A P atom occupying a Se lattice site (PSe) in TlLuSe2 in R-3m (12.5% P-doped) was studied in BLYP, where its calculated widest DOS gap near the Fermi level EF equals 0.890 eV and its calculated E_LUMO − E_HOMO equals 0.000 eV.
Within PBE+U, a film, in (101) orientation, of CuO (around 8 Å in thickness) is found to have a work function φ of 5.4 eV.
An atomically thin sheet of NbTaSe2Te2 in Cm (2 monolayers) was studied in LDA (remark: doubtful), where its work function φ equals 5.3 eV.
Nb3TaP4 in C2 was studied in MACE-MPA-0 (machine-learned potential), where its atomic volume equals 16 Å^3/atom.
In substituting for Ge in SnGeO4 in I41/a (25% In) was studied in PBEsol, where its calculated widest DOS gap near the Fermi level EF equals 0.649 eV and its calculated E_LUMO − E_HOMO equals 0.000 eV.
Within r2SCAN, GeO2 in P6_322 is found to have a calculated energy gap of 4.1 eV. In experiments on GeO2 (rutile, P42/mnm), the band gap is 4.68 eV.
the (0 1 0) Al2Ga2N3As surface in Cm (8.4 Å thin film) was studied in PBE, where its ⟨dNN⟩ equals 1.957 Å, its film thickness (nucleus to nucleus) equals 8.368 Å and its minimum distance between any two atoms equals 1.803 Å.
Within vdW-DF-cx, the (1 1 0) c-BN surface (12.7 Å thin film) is found to have an electron affinity (EA) of 4.3 eV. In the lab, BN (cubic, F-43m) shows an electron affinity of -0.3 eV.
A neutral missing P atom (VP) in GaAl3P4 in P-43m (simulation box of 32 atoms) was studied in PBE, where its total magnetization of the cell equals 0.925 μB and its maximum local spin moment equals 0.168 μB.
Within PBE+D3(BJ), rhombohedral P (remark: doubtful: differences from other cells or methods may come from unequal k-meshes, smearings or other settings) is found to have a bulk modulus K of 57 GPa. In the lab, P (R-3m) shows a bulk modulus of 46 GPa (rhombohedral, powder, high-pressure phase, extrapolated to zero pressure, diamond anvil XRD).
S substituting for As (site 2 of 2) in In3PAsSb in P3m1 (16.7% S) was studied in PBEsol, where its lattice parameter along the a axis equals 4.379 Å, its unit-cell parameter c equals 21.25 Å, its average distance from the dopant site to its 4 nearest neighbors equals 2.679 Å and its per-atom volume change ΔV/V0 equals 0.284 %.
Within PBE+D3(BJ), a neutral missing P atom (VP) in AlPS2Se2 in P-4 (24-atom simulation cell, with respect to the elemental phases) is found to have a ΔEf of 3.9 eV.
Within PBEsol, the (11-20) CoFe surface in P-6m2 (7.3 Å thin film) (remark: doubtful) is found to have a ⟨dNN⟩ of 2.313 Å, a film thickness (nucleus to nucleus) of 5.881 Å and a minimum distance between any two atoms of 2.290 Å.
A Cd atom occupying an Al lattice site (CdAl) (next to 4 P) in Al2In2P3As in Pmm2 (1 in every 8 substituted) was studied in vdW-DF-cx (remark: doubtful: it includes the strain energy of another functional's geometry), where its substitution energy equals 1.7 eV.
the (0 1 0) Al2AsSb surface in Cm (10.6 Å thin film) was studied in LDA, where its calculated energy gap equals 0.0 eV.
Within LAK, O substituting for N (next to 1 C, 3 Hf, 1 N and 3 Zr) in HfZr3CN3 in P3m1 (8.33% O) is found to have a density of states within about 0.4 eV of the Fermi energy of 0.222 states/eV per atom.